DFT results

| crystal | symmetry | functional | result |
|---|---|---|---|
| Sc3MgZn4 | I4/mmm | r²SCAN | electrons per atom (filled shells, Sc 3d) 2.3; band centre from the Fermi level (filled shells, Sc 3d) -1.63 eV; electrons per atom (filled shells, Zn 3d) 9.9; band centre from the Fermi level (filled shells, Zn 3d) -7.37 eV |
| Sr2Mg4SnGe3 | P-4m2 | r²SCAN | electrons per atom (filled shells, Ge 4p) 4.2; band centre from the Fermi level (filled shells, Ge 4p) -2.03 eV |
| Li2PaRuO6 | R-3 | r²SCAN | electrons per atom (filled shells, Pa 6d) 1.6; band centre from the valence band top (filled shells, Pa 6d) -3.74 eV; electrons per atom (filled shells, Pa 5f) 1.5; band centre from the valence band top (filled shells, Pa 5f) -2.34 eV; electrons per atom (filled shells, Ru 4d) 5.5; band centre from the valence band top (filled shells, Ru 4d) -4.19 eV |
| BaPr2PdO5 | P4/mbm | r²SCAN | electrons per atom (filled shells, O 2p) 5.0; band centre from the valence band top (filled shells, O 2p) -2.34 eV |
| BaMn3As3 | P6_3/m | r²SCAN | electrons per atom (filled shells, As 4p) 4.2; band centre from the Fermi level (filled shells, As 4p) -2.94 eV |
| CaPt3Al5 | Pnma | r²SCAN | electrons per atom (filled shells, Pt 5d) 9.1; band centre from the Fermi level (filled shells, Pt 5d) -4.24 eV; electrons per atom (filled shells, Al 3p) 2.2; band centre from the Fermi level (filled shells, Al 3p) -3.96 eV |
| Sr2ZrVO6 | P2_1/c | r²SCAN+U | electrons per atom (filled shells, Zr 4d) 1.9; band centre from the valence band top (filled shells, Zr 4d) -4.35 eV; electrons per atom (filled shells, V 3d) 2.9; band centre from the valence band top (filled shells, V 3d) -3.67 eV; electrons per atom (filled shells, O 2p) 5.1; band centre from the valence band top (filled shells, O 2p) -3.38 eV |
| PdPt3 | Cmmm | r²SCAN | electrons per atom (filled shells, Pd 4d) 9.2; band centre from the Fermi level (filled shells, Pd 4d) -2.77 eV; electrons per atom (filled shells, Pt 5d) 8.9; band centre from the Fermi level (filled shells, Pt 5d) -3.34 eV |
| Ca2PdAl | R3m | r²SCAN+rVV10 | electrons per atom (filled shells, Pd 4d) 9.5; band centre from the Fermi level (filled shells, Pd 4d) -3.57 eV; electrons per atom (filled shells, Al 3p) 2.7; band centre from the Fermi level (filled shells, Al 3p) -2.17 eV |
| indium tellurate | Pnnm | r²SCAN | electrons per atom (filled shells, Te 5p) 1.2; band centre from the valence band top (filled shells, Te 5p) -4.88 eV; electrons per atom (filled shells, O 2p) 4.9; band centre from the valence band top (filled shells, O 2p) -2.09 eV |
| β-cadmium diphosphide | - | r²SCAN | electrons per atom (filled shells, Cd 4d) 10; band centre from the valence band top (filled shells, Cd 4d) -8.36 eV; electrons per atom (filled shells, P 3p) 3.8; band centre from the valence band top (filled shells, P 3p) -3.34 eV |
| La12Ni6Bi | Im-3 | r²SCAN | electrons per atom (filled shells, Bi 6s) 1.7; band centre from the Fermi level (filled shells, Bi 6s) -10.97 eV; electrons per atom (filled shells, Bi 6p) 3.7; band centre from the Fermi level (filled shells, Bi 6p) -2.59 eV |